First-principles data

| Crystal | Space group | Theory | Result |
|---|---|---|---|
| tetragonal RaZnCm2S5 | I4/mcm | r2SCAN meta-GGA | Ra-site V_zz -11.3 ×10²¹ V/m²; radium electric field gradient (EFG) asymmetry parameter 0.00; Zn-site V_zz -3.18 ×10²¹ V/m²; zinc electric field gradient (EFG) asymmetry parameter 0.00; abs(C_Q) for Zn 9.37 MHz; highest-frequency Zn NQR line 2.81 MHz |
| monoclinic Fe(SCN)2 | C2/m | r²SCAN+rVV10 | net spin moment 0.00 μB per atom |